Within HLE16, molybdenum incorporated on the antimony sublattice in SnSb2Te4 (No. 166) (substituted fraction x = 1/8) is found to have a net spin magnetic moment per cell of 2.994 μB and a highest spin magnetic moment among all atomic sites of 3.110 μB.
Nitrogen incorporated on the oxygen sublattice (site 1 of 2) in CsK2YbP2O8 (No. 164) (substituted fraction x = 1/16) was studied in AK13 (remark: 4f levels left out; 4f moments left out), where its net spin magnetic moment per cell equals 1.001 μB and its highest spin magnetic moment among all atomic sites equals 0.566 μB.
Within r2SCAN+rVV10, cadmium incorporated on the indium sublattice in InAl5P3Sb3 (No. 156) (substituted fraction x = 1/4) (remark: doubtful: the moment doesn't fit the electron count, so bands are partly filled on this k-mesh) is found to have a net spin magnetic moment per cell of 0.555 μB and a highest spin magnetic moment among all atomic sites of 0.082 μB.
Within r2SCAN+D3(BJ)-ATM, gallium incorporated on the vanadium sublattice in Ta2VO6 (No. 136) (substituted fraction x = 1/4) (remark: not the ground state; doubtful: the moment doesn't fit the electron count, so bands are partly filled on this k-mesh) is found to have a net spin magnetic moment per cell of 9.127 μB and a highest spin magnetic moment among all atomic sites of 2.186 μB.
B substituting for O in MgO2 (Pa-3) (12.5% B) was studied in LAK, where its net spin magnetic moment per cell equals 1 μB and its highest spin magnetic moment among all atomic sites equals 0.303 μB.
Chlorine incorporated on the oxygen sublattice (site 5 of 6) in K2Cu3Se4O12 (No. 2) (substituted fraction x = 1/24) was studied in r2SCAN+D3(BJ), where its net spin magnetic moment per cell equals 5 μB and its highest spin magnetic moment among all atomic sites equals 0.703 μB.
Within DFT (LDA), platinum incorporated on the ruthenium sublattice in Ba2LaRuO6 (No. 148) (substituted fraction x = 1/4) (remark: not the ground state) is found to have a net spin magnetic moment per cell of 7.999 μB and a highest spin magnetic moment among all atomic sites of 1.693 μB.
Sb substituting for Ni in Ni (Fm-3m) (1 in 27) was studied in TM (remark: doubtful), where its net spin magnetic moment per cell equals 14.48 μB.
Within DFT-PBEsol, lead incorporated on the gallium sublattice in Y3GaS6 (No. 36) (substituted fraction x = 1/4) is found to have a net spin magnetic moment per cell of 1 μB and a highest spin magnetic moment among all atomic sites of 0.234 μB.
The neutral mercury vacancy in Cd2HgZnSe4 (No. 38) (32-site supercell) was studied in mBEEF (remark: doubtful: the moment doesn't fit the electron count, so bands are partly filled on this k-mesh), where its net spin magnetic moment per cell equals 1.641 μB and its highest spin magnetic moment among all atomic sites equals 0.225 μB.
Within hybrid DFT (HSE06), a neutral tin self-interstitial in copper iron tin sulfide (No. 111) (32-site supercell) is found to have a net spin magnetic moment per cell of 1.998 μB and a highest spin magnetic moment among all atomic sites of 3.457 μB.
Within v2-sregTM, the neutral sodium vacancy (site 2 of 3) in Na3WO3F3 (No. 146) (30-site supercell) is found to have a net spin magnetic moment per cell of 1 μB and a highest spin magnetic moment among all atomic sites of 0.163 μB.
Within rVV10, arsenic incorporated on the tellurium sublattice in ordered WSe1.5Te0.5 (No. 10) (substituted fraction x = 1/4) (remark: doubtful: the moment doesn't fit the electron count, so bands are partly filled on this k-mesh) is found to have a net spin magnetic moment per cell of 0.633 μB and a highest spin magnetic moment among all atomic sites of 0.107 μB.
Within DFT (LDA), oxygen incorporated on the nitrogen sublattice (site 3 of 8) in Sc3InAl4N8 (No. 6) (6.25% O-doped) (remark: doubtful) is found to have a net spin magnetic moment per cell of 0.156 μB and a highest spin magnetic moment among all atomic sites of 0.078 μB.
Within PBEsol+SOC, a neutral Mg vacancy in MgCdO2 (I-42d) (32-atom cell) is found to have a net spin magnetic moment per cell of 1.999 μB, a highest spin magnetic moment among all atomic sites of 0.376 μB and a maximum absolute local orbital moment of 0.004 μB.
Ir substituting for Si in 2H-SiC (P63mc) (6.25% Ir) was studied in LMBJ, where its net spin magnetic moment per cell equals 1 μB and its highest spin magnetic moment among all atomic sites equals 0.416 μB.
Within r2SCAN+rVV10, a neutral Cd vacancy in Cd2Zn2SSe3 (Amm2) (32-atom cell) (remark: doubtful: the moment doesn't fit the electron count, so bands are partly filled on this k-mesh) is found to have a net spin magnetic moment per cell of 0.866 μB and a highest spin magnetic moment among all atomic sites of 0.209 μB.
Within DFT (r2SCAN), niobium incorporated on the magnesium sublattice in magnesium orthosilicate (No. 141) (substituted fraction x = 1/8) is found to have a net spin magnetic moment per cell of 2.999 μB and a highest spin magnetic moment among all atomic sites of 2.067 μB.
Within DFT (r2SCAN), antimony incorporated on the iron sublattice in lithium iron silicate (No. 31) (substituted fraction x = 1/4) is found to have a net spin magnetic moment per cell of 11 μB and a highest spin magnetic moment among all atomic sites of 3.220 μB.
Within DFT-PBEsol, Er substituting for Ga (next to 4 P) in Ga8P3As3Sb2 (Amm2) (1 in 16) (remark: doubtful) is found to have a net spin magnetic moment per cell of 2.658 μB and a highest spin magnetic moment among all atomic sites of 2.598 μB.
A neutral magnesium self-interstitial in MgCd5Te6 (No. 3) (24-site supercell) was studied in MS-PBEl (remark: doubtful), where its net spin magnetic moment per cell equals 0.249 μB and its highest spin magnetic moment among all atomic sites equals 0.019 μB.
Neutral carbon on the boron site in rubidium tetracyanoborate (No. 88) (40-site supercell) was studied in TASK, where its net spin magnetic moment per cell equals 0.995 μB and its highest spin magnetic moment among all atomic sites equals 0.078 μB.
Within AM05, tin incorporated on the germanium sublattice in GeCu2O4 (No. 15) (substituted fraction x = 1/4) is found to have a net spin magnetic moment per cell of 0.000 μB and a highest spin magnetic moment among all atomic sites of 0.014 μB.
Within r2SCAN+rVV10, a neutral interstitial hydrogen atom in In6ReO12 (No. 148) (38-site supercell) is found to have a net spin magnetic moment per cell of 3 μB and a highest spin magnetic moment among all atomic sites of 1.055 μB.
Within AM05, manganese incorporated on the cobalt sublattice in CoPtNi2Al4 (No. 99) (substituted fraction x = 1/4) (remark: doubtful) is found to have a net spin magnetic moment per cell of 0.031 μB and a highest spin magnetic moment among all atomic sites of 0.031 μB.
Within DFT-PBEsol, germanium incorporated on the nitrogen sublattice (next to 3 Ga and 1 Sc) in ScIn2Ga3N6 (No. 156) (substituted fraction x = 1/24) (remark: doubtful) is found to have a net spin magnetic moment per cell of 0.122 μB and a highest spin magnetic moment among all atomic sites of 0.028 μB.
Platinum incorporated on the silver sublattice in monoclinic silver(I) carbonate (substituted fraction x = 1/12) was studied in PBEsol+SOC, where its net spin magnetic moment per cell equals 0.961 μB, its highest spin magnetic moment among all atomic sites equals 0.279 μB and its maximum absolute local orbital moment equals 0.115 μB.
Iron incorporated on the nickel sublattice in CoNi2Sn4 (No. 166) (substituted fraction x = 1/8) was studied in DFT (r2SCAN) (remark: doubtful), where its net spin magnetic moment per cell equals 7.121 μB.
Within DFT (LDA), silicon incorporated on the phosphorus sublattice (site 3 of 3) in Al4NP3 (No. 160) (substituted fraction x = 1/12) (remark: doubtful: the moment doesn't fit the electron count, so bands are partly filled on this k-mesh) is found to have a net spin magnetic moment per cell of 0.628 μB and a highest spin magnetic moment among all atomic sites of 0.286 μB.
Lead incorporated on the manganese sublattice (4-fold site) in YMn7O12 (No. 204) (substituted fraction x = 1/14) was studied in hybrid DFT (HSE06) (remark: not the ground state; doubtful), where its net spin magnetic moment per cell equals 51 μB.
Within rVV10, a neutral calcium self-interstitial in CaPS3 (No. 148) (40-site supercell) (remark: doubtful: the moment doesn't fit the electron count, so bands are partly filled on this k-mesh) is found to have a net spin magnetic moment per cell of 0.966 μB and a highest spin magnetic moment among all atomic sites of 0.022 μB.
Within r2SCAN+rVV10, lithium incorporated on the tantalum sublattice in Ba2BiTaO6 (No. 148) (substituted fraction x = 1/4) (remark: doubtful: the moment doesn't fit the electron count, so bands are partly filled on this k-mesh) is found to have a net spin magnetic moment per cell of 1.482 μB and a highest spin magnetic moment among all atomic sites of 0.150 μB.